Calculated properties

the aqueous cleavage of the Si-C bond of Si(OH)3-CH3 (a cluster model of a low-k organosilicate) by OH⁻, 3 further explicit waters, etchant at 1 mol/L, associative path; r2SCAN-D4/SMD//B3LYP-D4 (remark: this method missed its lab check; the change with temperature is unreliable); log10 of the Eyring rate constant per bond (s⁻¹) at 80 °C and 1 M etchant: -6.9